Computed values

Task: estimate the DFT-r2SCAN result for CsK$_{2}$SbF$_{6}$ (R3).
Answer: average Bader volume of Cs 37.0 Å3, average Bader volume of K 20.3 Å3, average Bader volume of Sb 20.6 Å3 and average Bader volume of F 17.2 Å3